DFT results

1. Ca2Pd2Sn (space group #15): DFT-r2SCAN colour CIELAB (L*) 80, colour CIELAB (a*) 0.00, colour CIELAB (b*) 7, colour CIELAB (C*) 7
2. RbAgNpBr6 (space group #163): r2SCAN+U calculated least direct gap 1.33 eV, calculated band gap with spin-orbit coupling 1.31 eV
3. Hf2AgAu (space group #99): DFT-r2SCAN mean Bader basin volume (Hf) 17.2 Å³, mean Bader basin volume (Ag) 19.5 Å³, mean Bader basin volume (Au) 22.6 Å³
4. V4Mo3Ir (space group #123), 193Ir Mössbauer spectrum: DFT-r2SCAN isomer shift against Ir metal (Ir) 1.62 mm/s
5. LaFe2Ge2 (space group #139): DFT-r2SCAN mean Bader basin volume (La) 21.2 Å³, mean Bader basin volume (Fe) 14.3 Å³, mean Bader basin volume (Ge) 20.9 Å³
6. Mg2Pd3Al5 (space group Cmc21): DFT-r2SCAN interband ε2 (3 eV) 11, interband ε2 (5 eV) 5.4
7. SrCuAl3 (space group #107): DFT-r2SCAN mean Bader charge (Sr) 1.31 e, mean Bader charge (Cu) -1.86 e, mean Bader charge (Al) 0.18 e
8. CsTe2O6 (space group #166): DFT-r2SCAN distance to the next valence band 1.72 eV
9. YMgZn3 (space group #63): DFT-r2SCAN mean Bader charge (Y) 1.61 e, mean Bader charge (Mg) 1.45 e, mean Bader charge (Zn) -1.02 e
10. EuBiO2F (space group #11): DFT-r2SCAN net moment 1.33 μB per atom
11. CaNpTcO6 (space group #163): DFT-r2SCAN nearest neighbours (Tc–O) 2.00 Å, nearest neighbours (Np–O) 2.08 Å, nearest neighbours (Ca–O) 2.38 Å
12. CuFeRhS4 (space group #91): DFT-r2SCAN mean Bader charge (Cu) 0.60 e, mean Bader charge (Fe) 1.09 e, mean Bader charge (Rh) 0.63 e, mean Bader charge (S) -0.58 e
13. K2Pt(CN)4Cl2 (space group #14): DFT-r2SCAN cohesive energy with spin-orbit coupling 4.87 eV/atom
14. Y3P2Se (space group #71): DFT-r2SCAN mean Bader charge (Y) 1.82 e, mean Bader charge (P) -1.98 e, mean Bader charge (Se) -1.50 e
15. BaSc2Sn2O (space group #123): DFT-r2SCAN plasma frequency 2.70 eV, rms Fermi velocity 4.42 ×10⁵ m/s, resistivity times mean free path 34.4 ×10⁻¹⁶ Ω m², lowest plasma frequency 2.08 eV, highest plasma frequency 3.63 eV, resistivity times mean free path along best axis 20.7 ×10⁻¹⁶ Ω m²
16. Hf4Ni3As8 (space group #115): DFT-r2SCAN electrons per atom (filled shells, Hf 5d) 3.1, band centre from the Fermi level (filled shells, Hf 5d) -3.51 eV, electrons per atom (filled shells, Ni 3d) 8.9, band centre from the Fermi level (filled shells, Ni 3d) -2.20 eV, electrons per atom (filled shells, As 4s) 1.6, band centre from the Fermi level (filled shells, As 4s) -11.81 eV